Calculated properties

Compound & Space group & System & Theory & Remark & Result \\
\hline
gaseous In(OEt) & - & name: ethoxoindium & binary-encounter-Bethe (BEB) theory on Hartree-Fock orbitals with an ωB97M-V threshold & this method missed its lab check & maximum total EI cross section 11.2 Å² \\
polar Pca2₁ Hf$_{0.5}$Zr$_{0.5}$O$_{2}$ containing Pr on 6.25% of cation sites together with compensating O-site vacancies on 1.56% of O sites & - & stress-free, single Hf$_{15}$Zr$_{15}$Pr$_{2}$O$_{63}$ special quasirandom structure, collective polarization reversal through the nonpolar tetragonal intermediate & r2SCAN+rVV10 & not checked against measurements; the tetragonal structure is distorted & polarization reversal barrier 54.8 meV per formula unit; total energy change on polarization reversal with the dopant configuration frozen 36.7 meV per formula unit; half the switched polarization along c 48.0 μC cm⁻² \\
palladium monosilicide (PdSi) & Pnma, orthorhombic & additional atom of chlorine, occupying a Si site after displacing its Si atom & r²SCAN & not checked against measurements; a lower pair with a displaced host atom isn't counted & ΔE$_{f}$ relative to the most stable Cl site (Pd-rich limit set by E$_{f}$ = 0 for a native defect) 2.56 eV; ΔE$_{f}$ relative to the most stable Cl site (Si-rich limit set by E$_{f}$ = 0 for a native defect) 1.55 eV; E$_{f}$ − E$_{f}$,min for Cl sites at mid-range chemical potentials 1.80 eV \\
α-cristobalite SiO2(101) with 4.9 single silanols per nm² & - & C atom (in a molecule with no bond to the surface; bonded to H and 2 C; one of 2 alike) of intact adsorbed Ni(acac)2, coverage 0.61 per nm² & r2SCAN ΔSCF on r2SCAN+rVV10 geometries & not checked against measurements & core-level C 1s binding-energy shift (relative to C bonded to H and 2 C in gaseous Ni(acac)2) 0.50 eV; initial-state part of the C 1s shift (relative to C bonded to H and 2 C in gaseous Ni(acac)2) 1.00 eV; final-state (screening) part of the C 1s shift (relative to C bonded to H and 2 C in gaseous Ni(acac)2) -0.50 eV \\
monoclinic HfO2 & P21/c & N on O's site next to N on O's site, on the O site with 4 Hf neighbours at a mean 2.20 Å and the O site with 4 Hf neighbours at a mean 2.20 Å, net spin 0 μB at charge 0 and 1 μB at charge -1, in a metastable form at charge 0 & HSE06 + one-dimensional multiphonon theory & one charge is never the lowest (negative U); a lower electronic state was found; the carrier changes its orbital on the way; the host also self-traps holes; other routes probably dominate; such values missed their lab check badly, and real capture can be far faster & direct nonradiative multiphonon hole capture cross section at room temperature, initial charge state -1 1.9e-19 cm²; direct nonradiative multiphonon hole capture cross section at T = 150 K, initial charge state -1 2.1e-19 cm²; direct nonradiative multiphonon hole capture cross section at T = 450 K, initial charge state -1 2e-19 cm²; hole capture coefficient C$_{p}$ at room temperature by direct multiphonon capture, initial charge state -1 1.3e-12 cm³/s; E$_{a}$ of the hole-capture cross-section σ$_{p}$(T) around 300 K (initial charge state q = -1) 0.00 eV \\
elementary step SiHCl* → SiCl* + H* on CoSi(100) (Co/Si termination, Si precoverage 13.7 nm⁻²) & - & 1.17 nm² surface supercell & r2SCAN+rVV10//rev-vdW-DF2 & not checked against measurements; the surface itself rearranges; the slab's lower magnetic state isn't used & ΔE of reaction with adsorbates at infinite separation -0.69 eV \\
α-Al$_{2}$O$_{3}$(0001) carrying 5.1 terminal OH/nm² and 5.1 bridging OH/nm² & - & reaction O-H* + SiH3(NiPr2) → O-SiH3* + HNiPr2 (first ligand exchange), surface cell area 1.37 nm² & r2SCAN+rVV10 & this method missed its lab check on barriers & surface reaction barrier from the adsorbed reactant, E$_{act}$ 0.77 eV; ΔE$_{TS}$ with reactants at infinite separation as reference 0.02 eV; energy barrier of the reverse surface reaction, from adsorbed products 1.48 eV; energetic span of the reaction path, desorption included (largest rise from any state to a later one) 0.77 eV \\
Y-doped monoclinic Hf$_{0.25}$Zr$_{0.75}$O$_{2}$ (P21/c) with Y on 12.5% of cation sites and charge-compensating vacancies on 3.12% of O sites & - & unstressed, disorder represented by a single Zr$_{21}$Hf$_{7}$Y$_{4}$O$_{62}$ quasirandom cell & LDA & not checked against measurements; a more distorted form of the stress-free polar phase is lower & total energy difference with respect to the polar Pca2_1 polymorph -32.6 meV per formula unit \\
ordered Hf$_{0.5}$Zr$_{0.5}$O$_{2}$ & Pc, monoclinic & $\mathrm{Ga_{Hf}}$-$\mathrm{Al_{Hf}}$ associate, -2 charge state, polar o-phase, Hf and Zr ordered on alternate (001) planes & r²SCAN & - & Bader charge on a single O atom at 1.0 Å from the defect centre -1.36 e; Bader charge on a single O atom at 1.7 Å from the defect centre -1.39 e; O Bader charge averaged over 2 atoms located 2.4 Å from the center of the defect -1.36 e; Bader charge on a single Zr atom at 2.8 Å from the defect centre 2.67 e; Bader charge on a single O atom at 2.8 Å from the defect centre -1.32 e; average Bader charge of 2 O atoms 2.9 Å from the defect center (lower-valued of 2 types at that distance) -1.42 e \\
elementary step Mo(cyclo[CCHCHCHCHCH])(C$_{6}$H$_{6}$)(ads) → Mo(C$_{6}$H$_{6}$)(ads) + cyclo[CCHCHCHCHCH](ads) on the Mo(110) surface & - & - & harmonic transition-state theory on RPBE//rev-vdW-DF2 & an adsorbate's ring lies on the surface, and has nearly left its metal; the saddle has no imaginary mode on a rigid slab & log10 of the forward rate constant in s⁻¹ at 200 °C 3.9; log10 of the forward rate constant in s⁻¹ at 300 °C 5.5; log10 of the forward rate constant in s⁻¹ at 400 °C 6.7; log10 of the backward rate constant in site⁻¹ s⁻¹ at 300 °C and unit coverages 8.3 \\
zircon-type ZrSiO$_{4}$ & - & $\mathrm{Mn_{i}}$, growth conditions chosen to minimise the dopant's formation energy, Mn chemical potential -0.03 eV referenced to the element & r2SCAN with HSE06 band edges & a lower state may be missing; an unsure finite-size correction; not checked against measurements & energy of formation for net charge +4 with the electron chemical potential at the VBM -7.65 eV; energy of formation for net charge +3 with the electron chemical potential at the VBM -6.54 eV \\
amorphous In-Zn mixed oxide with a molar In-to-Zn ratio of 1:2 & - & Zn atom (bonded to 4 O; 3.46 Å from the defect) at interstitial H (charge +1; as a hydroxyl; nearest metals Zn at 2.5 Å, In at 2.6 Å, Zn at 2.6 Å, Zn at 2.6 Å and In at 3.0 Å) & HSE06 on r2SCAN geometries & such values missed their lab check; a learned potential made the glass; includes a lasting rearrangement of the glass & zinc-67 quadrupolar coupling C_Q -22.0 MHz \\